First-principles data

We ran r2SCAN on Ca16Al24Cr3WO64 (space group I-4) and found that its enthalpy of formation is -3.14 eV atom⁻¹.
When Na15 Sn4 (space group I-43d) is calculated with r2SCAN, the enthalpy of formation is -0.21 eV atom⁻¹.
We ran B3LYP on As8 Ca3 Mn1 O32 Zr4 (space group I-42m) and found that its enthalpy of formation is -2.25 eV atom⁻¹.
When Al9 Ir3 Pr2 (space group Cmcm) is calculated with r2SCAN, the enthalpy of formation is -0.90 eV atom⁻¹.
We ran r2SCAN on Cd1 Ge2 P4 Zn1 (space group I-4) and found that its enthalpy of formation is -0.22 eV atom⁻¹.
When O5 Ti1 W1 (space group C2/c) is calculated with HSE06, the enthalpy of formation is -2.49 eV atom⁻¹.
We ran r²SCAN+rVV10 on La4SbTe3 (space group I4/mmm) and found that its enthalpy of formation is -1.79 eV atom⁻¹.
As measured, HfO2 (monoclinic, P21/c) has a formation enthalpy of -1117.6 kJ/mol, or -3.861 eV/atom (298 K, combustion calorimetry). When cotunnite HfO2 is calculated with r2SCAN, the enthalpy of formation is -3.69 eV atom⁻¹.
We ran r2SCAN on iseite (Mn2Mo3O8) and found that its enthalpy of formation is -2.10 eV atom⁻¹.
We ran r2SCAN on Ge6 Pt4 Y3 (space group P2_1/m) and found that its enthalpy of formation is -0.94 eV atom⁻¹.
When PbFCl-type LaSeF (space group P4/nmm) is calculated with r2SCAN, the enthalpy of formation is -3.34 eV atom⁻¹.
When HgTeSe2 (space group P21/c) is calculated with r²SCAN+rVV10, the enthalpy of formation is -0.08 eV atom⁻¹.
When SrTi7Co16Ge8 (space group Fm-3m) is calculated with r2SCAN, the enthalpy of formation is -0.37 eV atom⁻¹.
When Ca3 Cu1 Pd1 (space group P2_1/m) is calculated with r²SCAN+rVV10, the enthalpy of formation is -0.33 eV atom⁻¹.
We ran r²SCANh on C1 Ge11 N16 (space group Pm) and found that its enthalpy of formation is -0.04 eV atom⁻¹.
We ran r2SCAN on Mg1 N2 Ti1 (space group R-3m) (non-spin-polarized) and found that its enthalpy of formation is -1.56 eV atom⁻¹.
When double perovskite Ca2ScSbO6 is calculated with r2SCAN, the enthalpy of formation is -2.97 eV atom⁻¹.
When Er2Hf2O7 pyrochlore is calculated with HSE06, the enthalpy of formation is -3.67 eV atom⁻¹.
When B1 Ta2 (space group I4/m) is calculated with r2SCAN, the enthalpy of formation is -0.60 eV atom⁻¹.
We ran r2SCAN on Be2 Mg1 N2 (space group P-3m1) and found that its enthalpy of formation is -1.21 eV atom⁻¹.
We ran r2SCAN on Pd3Sb2S2 (space group C2/m) and found that its enthalpy of formation is -0.36 eV atom⁻¹.
We ran r2SCAN on B1 La4 O11 Sc4 (space group C2/m) and found that its enthalpy of formation is -3.25 eV atom⁻¹.
When B1 Nb1 Ni2 O6 (space group Pnma) is calculated with r²SCAN+U, the enthalpy of formation is -2.25 eV atom⁻¹.
When Cd1 Cu1 Ga1 S3 (space group Cm) is calculated with r²SCAN+rVV10, the enthalpy of formation is -0.71 eV atom⁻¹.